First-principles data

hydroxylated monoclinic HfO₂(1̄11) surface with terminal and bridging OH densities of 2.3 and 2.3 nm⁻², respectively, reaction O-H* + MoO2Cl2 → O-MoO2Cl* + HCl (first ligand exchange), 1.31 nm² surface cell; RPBE//r2SCAN+rVV10 (remark: not checked against measurements); adsorption energy before reaction (negative if bound): -0.28 eV; reaction energy ΔE, separated reactants → separated products: -0.12 eV; best-site reaction energy including product desorption, from separated reactants to separated products (best of the sites found): -0.49 eV; ΔE_rxn from the separated reactants to the adsorbed products, prior to desorption: -0.05 eV; desorption energy of the gaseous product: -0.07 eV
a-In-Zn-O (cation ratio In:Zn = 1:3), O atom (bonded to 4 Zn; 3.68 Å from the defect) at interstitial H (charge -1; as H on metal; nearest metals Zn at 1.7 Å, Zn at 1.8 Å, In at 2.7 Å, Zn at 2.7 Å and Zn at 2.9 Å); r²SCAN (remark: such values missed their lab check; a learned potential made the glass; usually not the lowest form at this charge); ¹⁷O NMR quadrupolar coupling parameter C_Q: 3.24 MHz; quadrupolar asymmetry parameter η_Q: 0.64
decomposition of surface-bound CH to atomic C and H on the silicon-terminated (111) facet of NiSi₂; RPBE//rev-vdW-DF2; reaction barrier measured from the adsorbed reactant: 1.71 eV
O-adsorbed Cu(100) (θ = 7.9 O/nm², initially adsorbate-free surface), reaction O(g) → O(surface), 1.01 nm² surface cell; rev-vdW-DF2//r2SCAN+rVV10 (remark: r2SCAN+rVV10 missed its lab check); ΔE_r averaged over coverage from 0 to this value: -4.89 eV
a-Si₃N₄ with 4.3 NH₂/nm² and 4.3 NH/nm², benzaldehyde adsorbed, supercell area 1.16 nm², p_gas = 10 Pa; transition-state theory on ωB97M-V//r2SCAN+rVV10 (remark: not checked against measurements; one patch of a glass that a learned potential made; the slab has a lower form); log10 of the equilibrium site occupancy (fraction of sites) by the intact molecule at 250 °C, neglecting reactions: -5.8
one Cr adatom on unsupported graphene with a hexagonal hexavacancy, one whole carbon ring taken out, initial adsorption site, periodic layer of 66 atoms per supercell; r2SCAN+rVV10; E_vac − E_F on the atom's side: 4.89 eV
diamond cubic elemental silicon (space group Fd3̄m), In–vacancy pair (In_Si–V_Si), charge -2, spin 1/2, about C2h symmetry, nucleus: Si with 3 Si at 2.34 to 2.39 Å and 1 In at 2.83 Å, with the most spin, mean of 4 alike; HSE (remark: the isotropic part lacks core polarization); A_iso(²⁹Si): -171 MHz; ²⁹Si anisotropic hyperfine parameter b (with A∥ = a + 2b): -17.7 MHz
a-In-Zn-O (cation ratio In:Zn = 1:1), In atom (bonded to 6 O; 2.59 Å from the defect) at interstitial H (charge +1; as a hydroxyl; nearest metals In at 2.6 Å, Zn at 2.6 Å, In at 2.7 Å, In at 2.9 Å and In at 3.0 Å); r²SCAN (remark: not checked against measurements; a learned potential made the glass; includes a lasting rearrangement of the glass; without the cell's charged background, about 0.2 eV higher per unit of positive charge; with the core hole its sign may differ); initial-state In 1s binding energy relative to the average for indium in the defect-free film: -0.19 eV; In 1s binding energy shift without final-state effects, relative to the same atom in the absence of the defect: 0.07 eV
OH-terminated amorphous TiO₂ (4.1 OH nm⁻²), reaction RuCp2 → Ru(C5H5)* + C5H5* (RuCp2 = bis(cyclopentadienyl)ruthenium), 1.46 nm² supercell; HSE06-D3(BJ)//r2SCAN+rVV10 (remark: not checked against measurements; one patch of a glass that a learned potential made; the product is barely a minimum); reaction energy before product desorption, relative to the separated reactants: 1.22 eV
amorphous In-Ga-Zn oxide (In:Ga:Zn = 3:1:1), O atom (bonded to 3 In and 1 Zn at 2.01 to 2.15 Å), defect-free, quenched sample 4; r2SCAN with semicore states (remark: such values missed their lab check; a learned potential made the glass); ¹⁷O NMR quadrupolar coupling parameter C_Q: -1.29 MHz
a-In-Ga-O (cation ratio In:Ga = 1:1), In atom (bonded to 5 O; 2.32 Å from the defect) at an O vacancy (charge +2; the missing O was bonded to 3 In; nearest metals In at 1.9 Å, In at 2.3 Å, In at 2.4 Å, In at 3.1 Å and Ga at 3.2 Å); r²SCAN (remark: such values missed their lab check, which had only other elements; a learned potential made the glass); ¹¹⁵In quadrupole coupling C_Q (eQV_zz/h): 175 MHz; quadrupolar asymmetry parameter η_Q: 0.86
amorphous In-Ga-Zn oxide (In:Ga:Zn = 1:1:4), Zn atom (neighbours O at 1.96, 2.00 and 2.07 Å; nearest metal Zn at 2.71 Å; 1.64 Å from the defect) with the most spin in its sphere at an O vacancy (charge +1; the missing O was bonded to 1 In and 2 Zn; nearest metals Zn at 1.6 Å, Zn at 1.7 Å, Zn at 2.7 Å, In at 3.0 Å and In at 3.1 Å); LAK on r2SCAN geometries (remark: a learned potential made the glass; it may ionize in a larger cell; this form is never the stable one in HSE06); integrated s spin density within the atom's PAW sphere: 0.080 electrons; l = 1 projected spin population in the atom's PAW augmentation sphere: 0.062 electrons; net spin of d character in the atom's projector augmented-wave sphere: -0.001 electrons
amorphous Ta₂O₅ with a surface OH density of 4.7 nm⁻², surface Ta atom (bonded to 6 O; 2.8 Å below the surface's top heavy atom; one of 3 alike); PBEsol ΔSCF on r2SCAN+rVV10 geometries (remark: its lab check passed, but had no case like this; one small patch, and a learned potential made the glass; the surface is metastable, as it has a lower form; less sure for a transition metal in a compound); Ta 4f7/2 chemical shift referenced to the substrate's own Ta 4f7/2 line: -0.20 eV
clean copper (111) versus OH-terminated amorphous SiO₂ (4.1 OH/nm²), initial uptake of HfCl4 after the inhibitor (dimethylamino)trimethylsilane (100 Pa; a layer with a one-molecule gap in each cell wherever it stays), p_precursor = 10 Pa; transition-state theory on optB88-vdW//r2SCAN+rVV10 (no better than guessing on published processes) (remark: r2SCAN+rVV10 missed its lab check on sticking probabilities; first steps on ideal surfaces, not a film's selectivity; one patch of a glass that a learned potential made; the limits are for a further step that takes 1 s or no time; the slab has a lower form; this approach missed its lab check on selectivity; uptake on SiO2 may be too high); lower bound on log10(r_uptake on Cu(111) / r_uptake on SiO₂) at 150 °C: -7.7; lower bound on log10(r_uptake on Cu(111) / r_uptake on SiO₂) at 250 °C: -8.6; upper bound for the uptake rate on Cu(111) relative to that on SiO₂, as log10, at 150 °C: 0.4; upper bound for the uptake rate on Cu(111) relative to that on SiO₂, as log10, at 250 °C: 1.0
tetragonal (P42/nmc) HfO2 with Zr on 75% of the cation sites, with the dopants filling adjacent cation planes in turn, normal to the polar phase's a axis, stress-free, Zr24Hf8O64 cell; GGA-PBEsol (remark: not checked against measurements); mean electronic dielectric constant: 5.49
As DB (AsGaIn back-bonded) near Al₂O₃/In₀.₅Ga₀.₅As(001) with As termination, 1.3 Å into the In0.5Ga0.5As from interface 1, the upper As-terminated (001) face of In0.5Ga0.5As against Al2O3, total charge 0, reaction: As-H + HF → As-F + H2; r2SCAN+rVV10 (remark: one path at one site in one model; an end point may not be fully relaxed; not checked against measurements); final-state energy minus the summed energies of the separate neutral passivated site and gas-phase HF molecule: -0.04 eV; E(separated products) − E(separated reactants): -0.32 eV